SrU₂S₆ (P3̄1m) was studied in r2SCAN+rVV10, where its quadrupole coupling size (S) equals 0.729 MHz and its highest NQR line (S) equals 0.369 MHz. Within r2SCAN, V₃B₄ (Immm) (remark: metallic, and in good metals electrons carry most of the heat) is found to have an electronic thermal conductivity by Wiedemann Franz at 300 K of 72 W/(m K), a bulk over shear modulus of 1.18, a longitudinal sound speed of 10.6 km/s, a transverse sound speed of 6.72 km/s, a mean sound speed of 7.39 km/s, a Debye temperature of 1082 K and a minimum lattice thermal conductivity of 3.2 W/(m K). Within r2SCAN, MnP-type zirconium monotelluride is found to have a reflectance (450 nm) of 39 %, a reflectance (550 nm) of 43 %, a reflectance (633 nm) of 44 % and a reflectance (650 nm) of 44 %. Within r2SCAN, VRu₃Si (Cmcm) is found to have an interband ε2 (3 eV) of 28 and an interband ε2 (5 eV) of 11. C₇H₇BO₃ (C2/c) was studied in r2SCAN+rVV10, where its electrons per atom (filled shells, C 2p) equals 2.8, its band centre from the valence band top (filled shells, C 2p) equals -4.16 eV, its electrons per atom (filled shells, H 1s) equals 0.6, its band centre from the valence band top (filled shells, H 1s) equals -5.58 eV, its electrons per atom (filled shells, B 2p) equals 1.3 and its band centre from the valence band top (filled shells, B 2p) equals -4.48 eV. Within r2SCAN+U, Ti₃V₂O₉ (C2/c) is found to have an elastic constant (C46) of 10.4 GPa. Rb(O₂)₃ (C2/c) was studied in r2SCAN, where its nearest neighbours (O–O) equals 1.24 Å and its nearest neighbours (Rb–O) equals 3.03 Å. Within r2SCAN, Li₂MnPuSe₄ (P2/m) is found to have a states at the Fermi level of 0.37 per eV per atom. Within r2SCAN, Ni6Zn2B (Fm-3m) is found to have a mean Bader charge (Ni) of -0.10 e, a mean Bader charge (Zn) of 0.39 e and a mean Bader charge (B) of -0.19 e. Within r2SCAN, Y₂Ir₂In (C2/c) is found to have an absorption of a small sphere in water (400 to 700 nm) of 14 μm²/μm³ and an absorption of a small sphere in water (700 to 1350 nm) of 5.8 μm²/μm³. Within r2SCAN, YbNiCu₄ (F4̄3m) is found to have a volume of 13.7 Å³ per atom. Within r2SCAN, MgCo₃Si₇ (R3̄c) is found to have a mean interband ε2 from 800 to 2500 nm of 17. Sn₃AsSCl (P2₁/m) was studied in r2SCAN+rVV10, where its mean Bader basin volume (Sn) equals 24.6 Å³, its mean Bader basin volume (As) equals 26.9 Å³, its mean Bader basin volume (S) equals 27.5 Å³ and its mean Bader basin volume (Cl) equals 28.8 Å³. C₁₂H₁₄N₂O₄SZn (P1̄) was studied in HSE06, where its calculated band gap equals 3.34 eV. HgRu₂O₆ (P3̄1m) was studied in r2SCAN, where its volume equals 12.4 Å³ per atom. Within r2SCAN, Y₄Ti₃SnO₁₄ (R3̄m) is found to have an electron density of states mass of 4.4 m_e, an effective density of conduction states at 300 K of 2.3e+20 per cm³, a distance to the next conduction band of 0.00 eV, a hole mass of 1.8 m_e, a hole density of states mass of 7.5 m_e and an effective density of valence states at 300 K of 5.2e+20 per cm³.